Simulation summary

* InRhNbNa (F-43m): r²SCAN (remark: doubtful) directionally averaged hole effective mass (harmonic mean) 0.359 mₑ
* Cs2GeF2Cl4 (I4/mmm): r²SCAN (remark: doubtful) directionally averaged hole effective mass (harmonic mean) 1.564 mₑ
* double half-Heusler InNi2Ti2Sb: r²SCAN+rVV10 directionally averaged hole effective mass (harmonic mean) 0.892 mₑ
* Ga2Al2In2Te5Se (Cm): DFT-LDA directionally averaged hole effective mass (harmonic mean) 0.399 mₑ
* ordered W0.5Mo0.5O3 (Pm): DFT-LDA directionally averaged hole effective mass (harmonic mean) 1.702 mₑ
* Ba2SrCaSe3S (Pm): r²SCAN-L directionally averaged hole effective mass (harmonic mean) 0.547 mₑ
* Sr2UNiO6 (Fm-3m): HISS (remark: doubtful) directionally averaged hole effective mass (harmonic mean) 1.115 mₑ, shear modulus (VRH average) 57.84 GPa, Hill-averaged Young's modulus 152.7 GPa, elastic stiffness coefficient c11 220.0 GPa, elastic stiffness coefficient c12 101.5 GPa, elastic stiffness coefficient c44 56.93 GPa
* TeAsCl (P3m1): r²SCAN+D3(BJ) directionally averaged hole effective mass (harmonic mean) 0.852 mₑ
* K4Mg4As2BiSb (I4mm): r²SCAN+SOC (remark: doubtful) directionally averaged hole effective mass (harmonic mean) 0.496 mₑ
* ordered In0.2Ga0.4Al0.4P (Cm): r²SCAN directionally averaged hole effective mass (harmonic mean) 0.320 mₑ
* CdI2-type calcium iodide, freestanding sheet, 1 layer: r²SCAN+D3(BJ) directionally averaged hole effective mass (harmonic mean) 0.593 mₑ
* ZnHfN2 (R-3m): r²SCAN directionally averaged hole effective mass (harmonic mean) 0.500 mₑ